Calculated properties

SrSb₂O₆(101̄2) on a tetragonal ZrO₂(100) substrate was studied in r2SCAN+rVV10, where its work of separation equals 2.07 J/m², its shortest distance across equals 1.96 Å and its interface dipole equals 0.938 eV.

NbGe₂(0001) on a Mg₄Ta₂O₉(0001) substrate was studied in r2SCAN+rVV10 (remark: this method failed a lab check: work of separation), where its work of separation equals 1.06 J/m².

Within r2SCAN+rVV10, Pd(111) on PbF2(111) (fluorite structure) (remark: this method failed a lab check: a work of adhesion's change between two substrates) is found to have a work of separation of 0.840 J/m², a work of adhesion (at most twice the metal's surface energy) of 0.844 J/m² and a contact angle of 124 degrees.

Within r2SCAN+rVV10, R-3m NaInSe2(10-14) on F-43m GaAs(100), fit 2 is found to have a work of separation of 0.714 J/m², a shortest distance across of 2.56 Å and an interface dipole of -0.617 eV.

BaPdS₂(010) on a Hf₂N₂S(011̄1) substrate was studied in r2SCAN+rVV10, where its work of separation equals 0.593 J/m², its shortest distance across equals 2.61 Å and its interface dipole equals -1.15 eV.

Within r2SCAN+rVV10, BeSe(110) on a ZrSe₂(0001) substrate is found to have a work of separation of 0.210 J/m², a shortest distance across of 3.42 Å and an interface dipole of -0.0943 eV.

hexagonal NbN(101̄2) on a HgCdTe₂(001) [zincblende (100)] substrate, coincidence cell 2 was studied in r2SCAN+rVV10 (remark: this method failed a lab check: work of separation), where its work of separation equals 2.12 J/m².

Within r2SCAN+rVV10, Pbca PdSe2(001) on I-42d MgGeP2(001) is found to have a work of separation of 0.586 J/m², a shortest distance across of 2.60 Å and an interface dipole of 0.243 eV.

Within r2SCAN+rVV10, BP(110) on a LaOF(100) substrate is found to have a work of separation of 0.334 J/m², a shortest distance across of 3.16 Å and an interface dipole of 0.467 eV.

YbPd(111) on a hexagonal CdSe(101̄0) substrate was studied in r2SCAN+rVV10 (remark: this method failed a lab check: work of separation), where its work of separation equals 1.60 J/m².

Within r2SCAN+rVV10, CdTe(100) on a ThOS(001) substrate is found to have a work of separation of 0.326 J/m², a shortest distance across of 2.77 Å and an interface dipole of 0.127 eV.

BaAg₅(0001) on a CuAl(001) substrate was studied in r2SCAN+rVV10, where its work of separation equals 2.13 J/m², its shortest distance across equals 2.45 Å and its contact potential equals -0.410 eV.

Within r2SCAN+rVV10, Sb₂Te(0001) on a hexagonal MoS₂(0001) substrate (remark: this method failed a lab check: work of separation) is found to have a work of separation of 0.284 J/m².

P42/ncm AuI(001) on Fd-3m Ge(100) was studied in r2SCAN+rVV10, where its work of separation equals 0.323 J/m², its shortest distance across equals 3.00 Å and its interface dipole equals -0.649 eV.

Within r2SCAN+rVV10, ScAlO₃(100) on an AlAs(110) substrate is found to have a work of separation of 0.761 J/m², a shortest distance across of 1.81 Å and an interface dipole of -1.17 eV.

NbP(103) on a MnAl(001) substrate was studied in r2SCAN+rVV10, where its work of separation equals 3.38 J/m², its shortest distance across equals 2.30 Å and its contact potential equals 1.16 eV.

Within r2SCAN+rVV10, Ta₅Si₃(101) on a CuInTe₂(110) substrate, coincidence cell 2 (remark: this method failed a lab check: work of separation) is found to have a work of separation of 2.05 J/m².

hexagonal Co(0001) on a Ge₂As₂Te₅(0001) substrate was studied in r2SCAN+rVV10 (remark: this method failed a lab check: work of separation), where its work of separation equals 1.40 J/m².

Within r2SCAN+rVV10, Cu(001) on Ti2N(101) (anti-rutile structure) is found to have a work of separation of 2.84 J/m², a work of adhesion (at most twice the metal's surface energy) of 2.84 J/m², a contact angle of 66.0 degrees and a spacing of 2.07 Å.

Fm-3m ScAs(100) on R-3c CaCO3(10-14) was studied in r2SCAN+rVV10 (remark: this method failed a lab check: work of separation), where its work of separation equals 1.00 J/m².

F-43m ZnTe(110) on I41/amd TiO2(101) was studied in r2SCAN+rVV10, where its work of separation equals 0.234 J/m², its shortest distance across equals 2.84 Å and its interface dipole equals -0.283 eV.

Within r2SCAN+rVV10, YInO₃(101̄0) on a SrSe(100) substrate is found to have a work of separation of 1.57 J/m², a shortest distance across of 2.45 Å and an interface dipole of -0.120 eV.

Within r2SCAN+rVV10, CdCN₂(011̄2) on a tetragonal ZrO₂(100) substrate is found to have a work of separation of 1.71 J/m², a shortest distance across of 2.29 Å and an interface dipole of 0.0999 eV.

Within r2SCAN+rVV10, CuAl₂(211) on a CdZnTe₂(100) [zincblende (110)] substrate (remark: this method failed a lab check: work of separation) is found to have a work of separation of 0.822 J/m².